Simulation summary

With GGA-PBEsol, we obtain for Ga₃Rh₂Ru(10-10) surface (P-3m1, trigonal) (11.0 Å thick film) a density of states within about 0.2 eV of the Fermi level of 0.462 states/eV per atom.
Calculations on Ni₂Co₇Ir (C2/m, monoclinic) with r2SCAN meta-GGA yield a volume of 11 Å³/atom.
Calculations on a neutral tantalum-on-ruthenium antisite defect (TaRu) (next to 4 Nb, 5 Ru and 4 Ta) in Ru₃NbTaTi (P4mm, tetragonal) (simulation box of 24 atoms) with TM yield a density of states within about 0.4 eV of the Fermi level of 0.676 states/eV per atom.
Calculations on MoNbHf₂C₄(11-20) surface (R3m, rhombohedral) (6.4 Å thick film) with GGA-PBEsol yield a density of states within about 0.2 eV of the Fermi level of 0.440 states/eV per atom.
With r2SCAN+rVV10, we obtain for Ni substituting for Co in Sc3Co2Pd (P4/mmm) (1 in 8) a density of states within about 0.4 eV of the Fermi level of 0.398 states/eV per atom, a spin polarisation near the Fermi level of 37.31 %, a net spin moment of the cell of 4.382 μB and a largest spin moment on one atom of 1.330 μB.
Calculations on an iron substitutional on platinum (FePt) in In₅PtZr (P4/mmm, tetragonal) (1 out of 4) with HSE06 hybrid DFT (remark: doubtful: it includes the strain energy of another functional's geometry) yield a substitution energy of 2.1 eV.
Calculations on VMgO₃ (Cmcm, orthorhombic) with PBEsol+U yield a largest spin moment on one atom of 1.056 μB.
With HSE06 hybrid DFT, we obtain for the (100) surface of PtAu3In2 (C2/m) (6.3 Å film) a work function of 4.4 eV.
With r2SCAN meta-GGA, we obtain for a cesium substitutional on francium (CsFr) in AgFr₂AsBr₆ (Fm-3m, cubic) (1 out of 8) a lattice constant a of 11.02 Å, a mean distance from the doped site to its 12 nearest neighbours of 3.880 Å and a change in volume per atom of -0.174 %.
With HISS, we obtain for Ta3NbC4 (Fmm2) a density of states within about 0.4 eV of the Fermi level of 0.596 states/eV per atom.
With GGA-PBEsol, we obtain for an iridium substitutional on magnesium (IrMg) in chalcopyrite MgSiP₂ (1 out of 10) (remark: doubtful: the moment doesn't fit the electron count, so bands are partly filled on this k-mesh) a theoretical widest gap near the Fermi level of 0.540 eV and a theoretical gap between filled and empty levels of 0.000 eV. Measurements on undoped MgSiP2 (chalcopyrite, I-42d) find a band gap of 2.03 eV (298 K, pseudodirect, E perpendicular to c, photoconductivity).
With GGA-PBEsol, we obtain for Rh₃Mn₂Sb(10-10) surface (P-3m1, trigonal) (3.8 Å thick film) a magnetic moment of 1.5 μB/atom.
Calculations on SnSi₃C(010) surface (Imm2, orthorhombic) (7.5 Å thick film) with GGA-PBEsol yield a work function of 4.6 eV.
With r2SCAN meta-GGA, we obtain for a neutral yttrium-on-lanthanum antisite defect (YLa) (next to 8 La and 4 Y) in YLa₂Mg (P4mm, tetragonal) (simulation box of 32 atoms) a mean outward shift of the defect site's first shell of neighbours of 0.005 Å and a largest shift of a host atom of 0.036 Å.
With HSE06 hybrid DFT, we obtain for Mo₃W₄(11-20) surface (R3m, rhombohedral) (8.9 Å thick film) (remark: doubtful: it includes the strain energy of another functional's geometry) a surface energy of 3.6 J/m2.
Calculations on Ti2Rh6B (Fm-3m) with SCAN+rVV10 yield a density of states within about 0.4 eV of the Fermi level of 0.496 states/eV per atom.
Calculations on Al₆Ga₁₂O₂N₁₃As₃ (P3, trigonal) (two widely spaced dopants) with HSE06 hybrid DFT (remark: doubtful: it includes the strain energy of another functional's geometry) yield an interaction energy of the pair (negative for attraction) of -2.675 eV.
Calculations on Sn substituting for V in LiVN2 (I-42d) (1 in 10) with GGA-PBEsol yield a net spin moment of the cell of 0.999 μB and a largest spin moment on one atom of 0.063 μB.
Calculations on GaPtLa₂(010) surface (P2₁/m, monoclinic) (13.0 Å thick film) with HSE06 hybrid DFT yield a theoretical band gap of 0.0 eV.
Calculations on an antimony substitutional on tin (SbSn) (site 1 of 3) in ordered Sn₁.₅Ge₃.₅C (Cm, monoclinic) (1 out of 9) with HSE06 hybrid DFT yield a density of states within about 0.4 eV of the Fermi level of 0.131 states/eV per atom.
Calculations on Ni₇Pt₅(001) surface (C2/m, monoclinic) (16.4 Å thick film) with SevenNet-0 (machine-learned potential) yield a surface energy of 2.2 J/m2.
Calculations on a phosphorus substitutional on arsenic (PAs) in Ru₂Sr₂As₂N (C2/m, monoclinic) (1 out of 8) with r2SCAN+SOC yield a density of states within about 0.4 eV of the Fermi level of 0.472 states/eV per atom.
Calculations on Bi substituting for Cd in zinc-blende CdSe (F-43m) (1 in 16) with MACE-MPA-0 (machine-learned potential) yield a substitution energy of 1.5 eV.
With r2SCAN meta-GGA, we obtain for a slab cut parallel to the (10-10) plane of CdO (~13 Å thick, outermost O replaced by S) (remark: doubtful) a work function of 5.6 eV.
Calculations on a rhodium substitutional on antimony (RhSb) in famatinite-type Cu₃SbSe₄ (1 out of 4) with r2SCAN+SOC yield a density of states within about 0.4 eV of the Fermi level of 0.363 states/eV per atom.
With r2SCAN meta-GGA, we obtain for V₃Se₄(110) surface (C2/m, monoclinic) (6.4 Å thick film) (remark: not the ground state) a largest spin moment on one atom of 2.281 μB.
With HSE06+D3(BJ), we obtain for a nanosheet of ordered MoS₀.₆Se₁.₄ (Cm, monoclinic) (2L) (remark: doubtful) an electron affinity of 4.1 eV.
With GGA-PBEsol, we obtain for Al₄CuNi₂(11-20) surface (R-3m, rhombohedral) (8.1 Å thick film) a density of states within about 0.2 eV of the Fermi level of 0.465 states/eV per atom.
Calculations on neutral helium at an interstitial site (Heᵢ) in AlB2-type YbB₂ (simulation box of 54 atoms) with r2SCAN meta-GGA (remark: doubtful: the average over energy may be far from the value at the Fermi level itself, and can even change the other way) yield a density of states within about 0.4 eV of the Fermi level of 2.887 states/eV per atom.
With HSE06 hybrid DFT, we obtain for AgY₂Se(110) surface (Cmcm, orthorhombic) (11.7 Å thick film) a theoretical band gap of 0.0 eV.
Calculations on AgSb₂Te₄ (R-3m, rhombohedral) with rVV10 yield a volume of 31 Å³/atom.
Calculations on Co substituting for Cu in CuBC4N4 (P-43m) (1 in 4) with PBEsol+SOC yield a net spin moment of the cell of 1.997 μB, a largest spin moment on one atom of 1.842 μB and a largest orbital moment on one atom, in size of 0.425 μB.